We ran r2SCAN+D4 on SrHg2O3 in Immm, No. 71 and found that its density of states N(E) averaged over approximately E_F ± 0.2 eV is 0.197 states/eV per atom. When AgTi4 in I4/mmm is calculated with r²SCAN, the lowest zone-center optical phonon frequency (negative if imaginary) is 99.67 cm^-1.